| Compound | Space group | System | Functional | Remark | Result |
|---|---|---|---|---|---|
| α-quartz SiO2 | - | Tc on the Si site, net spin 3 μB at charge 0 and 4 μB at charge -1 | DFT-HSE06 | - | acceptor ionization energy (0/1−) 4.98 eV; trap depth E_c − E_t (0/1−) 2.84 eV |
| reaction of gaseous SiF4 with Si(CH3)3(N(CH3)2) to give SiF3N(CH3)2 and SiF(CH3)3 | - | - | ωB97M-V//ωB97X-D3(BJ) | not checked against measurements | Δ_rH(298 K) -33.7 kJ mol⁻¹; ΔG_rxn (100 °C, 1 bar) -38.3 kJ mol⁻¹; ΔG_rxn (200 °C, 1 bar) -39.5 kJ mol⁻¹; ΔG_rxn (300 °C, 1 bar) -40.7 kJ mol⁻¹; ΔG_rxn (400 °C, 1 bar) -42.0 kJ mol⁻¹ |
| initially bare α-Al2O3(1-102), after replacing 0.8 O per nm² by 2 Cl each | - | reaction O(surface) + 2 HCl(g) → 2 Cl(surface) + H2O(g), 1.22 nm² cell | (RPA+rSE)@PBEsol//r2SCAN+rVV10 | not checked against measurements | mean differential reaction energy over the range from zero to this coverage -0.96 eV |
| amorphous oxide with a metal composition of In:Ga:Zn = 1:1:4 | - | Zn atom (bonded to 3 O and 1 H; to 4 O without the defect; 1.67 Å from the defect) at an O vacancy with one H 3.4 Å away (charge -1; as H on metal; the missing O was bonded to 1 Ga and 2 Zn; the metals nearest to the vacant site are Zn at 1.6 Å, Zn at 1.7 Å, Zn at 2.1 Å, Zn at 2.2 Å and Zn at 3.3 Å) | DFT-r2SCAN | not checked against measurements; a learned potential made the glass; it may ionize in a larger cell; metals trap two of the electrons, and in HSE06 such forms are almost never as stable as charge +1; includes a lasting rearrangement of the glass; without the cell's charged background, about 0.2 eV higher per unit of positive charge; with the core hole its sign may differ | initial-state Zn 1s core-level shift (CLS) from the mean Zn binding energy in the defect-free film 0.97 eV; change in the atom's initial-state Zn 1s binding energy on introducing the defect 1.15 eV |
| aqueous cleavage of the Si-Ge bond of SiH-Ge at a corner of a ten-atom cage cut from silicon and capped with H, as on a (111) face, with Si elsewhere (a cluster model of SiGe) by F⁻ | - | 3 further explicit waters, etchant at 1 mol/L, associative path | r2SCAN-D4/SMD//B3LYP-D4 | this method missed its lab check; the change with temperature is unreliable; ωB97M-V's barriers for Ge and SiGe are far above those from measured etch rates | log10 of the per-bond transition state theory rate in s⁻¹ at 80 °C in 1 M etchant -1.8 |
| c-In2O3 | - | In-site vacancy complexed with Sn on the In site, on the In site with 6 O neighbours at a mean 2.18 Å and the In site with 6 O neighbours at a mean 2.19 Å, net spin 1 μB at charge -1 and 0 μB at charge -2, in a metastable form at charge -2 | DFT-HSE06 | one charge is never the lowest (negative U) | trap level E_t − E_v (1−/2−) 1.60 eV; trap depth E_c − E_t (1−/2−) 1.01 eV |
| β-Si3N4(0001) with 6.0 NH2 and 6.0 NH per nm² | - | reaction N-SiH2(NH2)* + NH3 → N-SiH(NH2)2* + H2 (co-reactant's ligand exchange; following N-H* + SiH2(NEt2)2 → N-SiH2(NEt2)* + HNEt2 and then N-SiH2(NEt2)* + NH3 → N-SiH2(NH2)* + HNEt2; the grafted Si is bonded to one NH of the surface), 1.50 nm² cell | transition-state theory on r2SCAN+rVV10 | this method missed its lab check on barriers | log10(k_f/s⁻¹) at 300 °C starting from the adsorbed pre-reaction complex -1.7; log10(k_f/s⁻¹) at 400 °C starting from the adsorbed pre-reaction complex 0.2 |
| cadmium sulfide CdS | No. 216 | in shear on (111) along [1-10], other stresses relaxed | DFT-PBEsol | the same calculation in r2SCAN missed its lab check | theoretical shear strength at the first true-stress peak 2.40 GPa |
| 2H-MoTe2 (P63/mmc) with Nb on 4.17% of the Mo sites (5.4×10²⁰ cm⁻³) | - | bulk layered crystal, periodic array of neutral dopants, at the undoped r2SCAN+rVV10 lattice, no spin-orbit coupling | TASK on r2SCAN+rVV10 geometries | not checked against measurements | E_VBM − E_F (pristine host, rigid bands, equal hole concentration) 0.131 eV; electronic density of states at E_F from the undoped band structure, held rigid with the same number of valence band holes 7.9e+21 per eV per cm³ |
| amorphous oxide with a metal composition of In:Ga:Zn = 2:1:3 | - | O atom (bonded to 1 In and 3 Zn; 2.38 Å from the defect) at an O vacancy (charge +2; the missing O was bonded to 1 Ga and 2 Zn; nearest metals Zn at 2.0 Å, Ga at 2.4 Å, Zn at 2.7 Å, Zn at 2.8 Å and Ga at 3.3 Å) | LAK on r2SCAN geometries | such values missed their lab check; a learned potential made the glass; includes a lasting rearrangement of the glass | ¹⁷O quadrupolar coupling constant C_Q 1.87 MHz |
| amorphous In-Ga-Zn oxide (In:Ga:Zn = 1:3:6) | - | O atom (bonded to 2 Ga and 1 Zn; to 2 Ga and 2 Zn without the defect; 3.23 Å from the defect) at an O vacancy (charge +2; the missing O was bonded to 2 Ga and 2 Zn; nearest metals Zn at 2.1 Å, Ga at 2.5 Å, Zn at 2.5 Å, Ga at 3.3 Å and Ga at 3.3 Å) | HSE06 on r2SCAN geometries | such values missed their lab check; a learned potential made the glass; includes a lasting rearrangement of the glass | ¹⁷O quadrupolar coupling constant C_Q 5.43 MHz |
| Si40O40N18C10H14 model of amorphous SiOCN with 11 at.% hydrogen | - | reaction Si-C + HCl → Si-Cl + H-C of one molecule with one Si-C bond, at the bond with the lowest transition state found | r2SCAN on r2SCAN+rVV10 geometries | barely checked against measurements; the glass is a bond-switching model; probably about 0.2 eV too low, to judge by coupled cluster on molecules; a higher saddle may lie on the way | activation energy relative to the molecule's lowest-energy state next to the bond 0.55 eV |
| P at the Σ13 (510)[001] symmetric tilt grain boundary in fcc Cu | - | one solute atom per 0.98 nm² | RPBE | only its sign in r2SCAN was checked against measurements | Rice-Wang change in work of separation per solute atom, solute left in its as-cleaved position (negative if embrittling) -0.62 eV |
| 4H-SiC | - | P on the C site complexed with Ga on the Si site, in its lowest form at each charge | DFT-HSE06 | not checked against measurements | P_min (q = 0), lowest principal value of the elastic dipole tensor P_ij (P > 0 for expansion) 20.8 eV; intermediate eigenvalue of the elastic dipole tensor in charge state 0 (positive for lattice expansion) 23.3 eV; maximum eigenvalue of the elastic dipole tensor P_ij for q = 0 (positive = expansive) 23.3 eV |
| Ga2O3 in the amorphous phase | - | O atom (of a hydroxyl; neighbours Ga at 1.87 Å (which has 4 O), Ga at 2.22 Å (5 O); H at 0.969 Å; 0.97 Å from the defect) at interstitial H (charge +1; as a hydroxyl; nearest metals Ga at 2.4 Å, Ga at 2.7 Å, Ga at 3.1 Å, Ga at 3.3 Å and Ga at 3.3 Å), 1 eV broadening, energy scale calibrated to ZnO's measured peak | LAK with a full core hole on r2SCAN geometries | not checked against measurements; a learned potential made the glass | maximum cross-section σ_max of the 1st of 4 O K-edge absorption peaks 1.55 Mb; σ_peak (O K-edge, 2nd of 4 peaks) 0.73 Mb; σ_peak (O K-edge XAS, peak 3 of 4) 0.92 Mb; O K-edge XAS peak cross-section (peak 4 of 4) 0.40 Mb |
| P21/c monoclinic phase of ZrO2 with Eu dopants at 6.25% of cation sites and charge-neutralizing O vacancies at 1.56% of sites | - | stress-free, one quasi-random Zr30Eu2O63 cell | HSE06 on r2SCAN+rVV10 geometries | not checked against measurements | ΔE vs. Pca2_1 -50.9 meV per formula unit |
| a-InZnO (In:Zn = 1:2) | - | O atom (bonded to 1 In and 3 Zn; 3.14 Å from the defect) at an O vacancy (charge 0; the missing O was bonded to 4 Zn; nearest metals Zn at 1.6 Å, Zn at 1.7 Å, Zn at 1.8 Å, Zn at 2.4 Å and Zn at 3.4 Å) | HSE06 on r2SCAN geometries | such values missed their lab check; a learned potential made the glass | ¹⁷O quadrupolar coupling constant C_Q -1.50 MHz |
| vacant O site in amorphous In–Ga–Zn oxide (In:Ga:Zn = 1:4:1) | - | - | HISS | a learned potential made the glass; not checked against measurements | SD across samples of the long-range migration barrier (from the deepest site), charge +2 0.30 eV |
| a-GaZnO (Ga:Zn = 1:2) | - | O atom (bonded to 2 Ga and 1 Zn; 3.09 Å from the defect) at interstitial H (charge +1; as a hydroxyl; nearest metals Ga at 2.5 Å, Zn at 2.5 Å, Zn at 2.8 Å, Ga at 3.0 Å and Zn at 3.3 Å) | DFT-r2SCAN | not checked against measurements; a learned potential made the glass; includes a lasting rearrangement of the glass; without the cell's charged background, about 0.2 eV higher per unit of positive charge; with the core hole its sign may differ | initial-state O 1s core-level shift (CLS) from the mean O binding energy in the defect-free film 0.42 eV; change in the atom's initial-state O 1s binding energy on introducing the defect 0.06 eV |
| wurtzite AlN | No. 186 | Na on the Al site, net spin 2 μB at charge +2 and 3 μB at charge +1 | DFT-r2SCAN | the spin is unsure; may be a broken-symmetry spin state; one charge would lose its carrier to a band | ΔQ (+2/+1) 0.61 amu^½ Å; ΔR_max between charge states +2 and +1 0.05 Å |
| zirconium oxide ZrO2 | No. 29 | polar orthorhombic structure, axes b < c < a, in shear on (001) along [100], other stresses relaxed | DFT-r2SCAN | not checked against measurements; the functionals may not fail in the same way | γ_eng at τ_peak 6.5 % |
| aqueous conversion of [In(C6H18N4)(H2O)2]³⁺ (octahedral, singlet, ligand bound by 4 amine N) to [In(C6H18N4)(H2O)3]³⁺ (capped trigonal prismatic, singlet, ligand bound by 4 amine N) | - | balanced by liquid water; ligand, in any protonation state: triethylenetetramine | ωB97M-V/SMD//B3LYP-D4 with 12 explicit outer waters and a learned potential's vibrations | not checked against measurements; unsure by about 10 kJ/mol | standard ΔG at 25 °C 20.0 kJ mol⁻¹ |
| gaseous Ru(NH2)(hfac)(CO)2 | - | name: amidodicarbonyl(hexafluoroacetylacetonato)ruthenium | binary-encounter-Bethe (BEB) theory on G0W0 levels//ωB97X-D3(BJ) | not checked against measurements | total electron-impact ionization cross section Q_ion(10 eV) 0.197 Å²; total electron-impact ionization cross section Q_ion(12 eV) 1.08 Å²; total electron-impact ionization cross section Q_ion(15 eV) 2.82 Å²; total electron-impact ionization cross section Q_ion(20 eV) 7.70 Å²; total electron-impact ionization cross section Q_ion(30 eV) 17.4 Å²; total electron-impact ionization cross section Q_ion(50 eV) 27.3 Å² |
| Nb_6 on clean RuAl(110) | - | lowest form found, unreacted with the surface | DFT-PBEsol | the same calculation in r2SCAN+rVV10 missed its lab check | energy gain per atom on clustering of isolated adatoms (positive if clustering is favorable) 0.00 eV; energy cost of splitting off one atom as an isolated adatom -0.04 eV; energy per atom above the bulk-metal reference 0.46 eV; splitting energy into 4-atom + 2-atom adsorbed clusters 0.72 eV; splitting energy into 3-atom + 3-atom adsorbed clusters 0.81 eV |